Calculated properties

| compound | space group | case | theory | bond distance r_B–P (bond with the largest elongation, ε_tensile = 12.5%) [Å] | bond distance r_B–P (bond with the largest elongation, ε_tensile = 15%) [Å] | bond distance r_B–P (bond with the largest elongation, ε_tensile = 17.5%) [Å] | bond distance r_B–P (bond with the largest elongation, ε_tensile = 20%) [Å] |
|---|---|---|---|---|---|---|---|
| cubic BP | F-43m | tensile axis ∥ [110], all other σij = 0 | r²SCAN | 2.101 | 2.131 | 2.160 | 2.190 |